Computed values

When LaSnBi<sub>2</sub> [P4/mmm, No. 123] is calculated with MVS, the electronic DOS in a window of about ±0.4 eV centered on the Fermi energy is 0.593 states/eV per atom. We ran N12 on Sc2Pd5PtSi [Cm] and found that its electronic DOS in a window of about ±0.4 eV centered on the Fermi energy is 0.393 states/eV per atom. We ran AM05 on Ta<sub>Ti</sub> (site 1 of 3) in Ti<sub>10</sub>Ga<sub>6</sub>C [P-31m, No. 162] (Ta doping level: 10%) and found that its electronic DOS in a window of about ±0.4 eV centered on the Fermi energy is 0.856 states/eV per atom. We ran SOGGA on Ta<sub>Zr</sub> (site 2 of 3) in Zr<sub>3</sub>W<sub>3</sub>Al<sub>2</sub>C<sub>4</sub> [P3m1, No. 156] (1-in-12 replacement) and found that its electronic DOS in a window of about ±0.4 eV centered on the Fermi energy is 0.421 states/eV per atom. We ran TM on Mg2ZrPt9 [P4/mmm] and found that its electronic DOS in a window of about ±0.4 eV centered on the Fermi energy is 0.687 states/eV per atom. When Al<sub>Zn</sub> in La<sub>2</sub>Rh<sub>3</sub>Zn [R-3m, No. 166] (1-in-4 replacement) is calculated with optB88-vdW, the electronic DOS in a window of about ±0.4 eV centered on the Fermi energy is 0.450 states/eV per atom. We ran BEEF-vdW on Ag<sub>Cu</sub> in MnCuGa [P6<sub>3</sub>/mmc, No. 194] (1-in-12 replacement) and found that its electronic DOS in a window of about ±0.4 eV centered on the Fermi energy is 0.563 states/eV per atom, its electron spin polarization in an energy window around E<sub>F</sub> is -33.23 %, its net spin magnetisation per cell is 35.47 μB and its highest spin magnetic moment among all atomic sites is 3.030 μB. We ran OFR2 on FeCoSi [Pnma] and found that its electronic DOS in a window of about ±0.4 eV centered on the Fermi energy is 0.942 states/eV per atom, its electron spin polarization in an energy window around E<sub>F</sub> is -38.75 % and its highest spin magnetic moment among all atomic sites is 1.898 μB.